At the r2SCAN level, the (100) Pd3Au3Cu2 surface [Immm] (7.8 Å film) shows a DOS near EF (about ±0.2 eV) of 0.440 states/eV per atom.

At the r2SCAN level, the (11-20) surface of Sn2Ge3C [P3m1] (5.9 Å film) shows a surface energy of 0.64 J/m2.

At the r2SCAN level, the (010) Ga3Al2As3Sb2 surface [Cm] (8.3 Å film) shows an IP of 5.14 eV.

At the LDA level, a neutral B-on-Co antisite in MgScCo4B4 [P4/mmm] (40-atom cell, from the pure elements) (remark: doubtful: it includes the strain energy of another functional's geometry) shows a formation energy of 1.93 eV.

At the r2SCAN level, a neutral Zn vacancy in ScPtZn [Cmcm] (36-atom cell) shows a DOS near EF (about ±0.4 eV) of 0.476 states/eV per atom.

At the r2SCAN+rVV10 level, Pb substituting for Al in Sr2AlNbO6 [Fm-3m] (1 in 4) shows a substitution energy E_sub of 9.21 eV.

At the HSE06 level, Sc4SbS2 [Cmcm] shows an atomic volume of 20.2 Å^3/atom.

At the r2SCAN level, CaIrNiP2 [I-4m2] shows a unit cell dimension a of 3.971 Å and a unit cell dimension c of 9.553 Å.

At the LDA level, the (001) Y4CTe2 surface [C2/m] (14.6 Å film) shows a computed band gap of 0.00 eV.

According to RPA@r2SCAN, MgCdGe [F-43m] has an energy relative to the composition-weighted average of Mg2Ge and Cd2Ge in their Fm-3m forms of -11.78 meV per atom.

According to EV93, Ni2SiO4 spinel has a computed largest Eg near the Fermi energy of 1.399 eV and a computed HOMO-LUMO energy gap ΔEHL of 1.399 eV.

According to rev-vdW-DF2, AgAuO2 [P21/m] has a unit cell dimension a of 6.259 Å, a b of 3.079 Å, a unit cell dimension c of 12.31 Å, a density of 9.615 g/cm3, an average distance from each atom to its closest neighbor of 2.046 Å and a conventional unit cell angle β of 101.1 degrees.

According to HSE06, K2AgAuS2 [C2/m] has an atomic volume of 28.1 Å^3/atom.

According to PBEsol, a C substitutional on P (8-fold site) in Sr3Cd2P4 [C2/m] (1 in 16) (remark: doubtful: the moment doesn't fit the electron count, so bands are partly filled on this k-mesh) has a net spin magnetization integrated over the cell of 0.556 Bohr magnetons and a maximum site-projected spin moment of 0.130 Bohr magnetons.

At the PET-OMAD-S (machine-learned potential) level, the (110) Ti4AuIn3 surface [P4/mmm] (6.2 Å film) shows a surface energy of 1.40 J/m2.

At the PBEsol level, the (010) surface of LaAuIn [Pnma] (9.6 Å film) shows an E_vac − EF of 3.58 eV.